First-principles data

r²SCAN gives Li on Hf's site in monoclinic HfO2 in P21/c (net spin 1 μB at charge 0 and 0 μB at charge -1) a mass-weighted displacement ΔQ between the charge states (0/-1) of 3.32 amu^½ Å and a largest displacement of an atom between the charge states (0/-1) of 0.26 Å.
HSE06 predicts that a C_O-H_i pair in quartz (SiO2) in P3221 (net spin 0 μB at charge +1 and 1 μB at charge 0) has a mass-weighted displacement ΔQ between the charge states (+1/0) of 1.78 amu^½ Å and a largest displacement of an atom between the charge states (+1/0) of 0.15 Å.
r²SCAN gives Na_Ga in wurtzite GaN (net spin 3 μB at charge +1 and 2 μB at charge 0) (remark: the spin is unsure) a mass-weighted displacement ΔQ between the charge states (+1/0) of 1.14 amu^½ Å and a largest displacement of an atom between the charge states (+1/0) of 0.07 Å.
DD-r²SCAN predicts that interstitial Ta in diamond cubic Si in Fd-3m (net spin 3 μB at charge +2 and 2 μB at charge +1) (remark: the spin is unsure) has a mass-weighted displacement ΔQ between the charge states (+2/+1) of 0.89 amu^½ Å and a largest displacement of an atom between the charge states (+2/+1) of 0.05 Å.
HSE06 gives Se_C in 4H-SiC (on the hexagonal site of C, net spin 0 μB at charge +2 and 1 μB at charge +1) a mass-weighted displacement ΔQ between the charge states (+2/+1) of 1.43 amu^½ Å and a largest displacement of an atom between the charge states (+2/+1) of 0.20 Å.
HSE06 predicts that C_i in β-Si3N4 (net spin 0 μB at charge +4 and 1 μB at charge +3) (remark: an unsure charge correction) has a mass-weighted displacement ΔQ between the charge states (+4/+3) of 1.39 amu^½ Å and a largest displacement of an atom between the charge states (+4/+3) of 0.24 Å.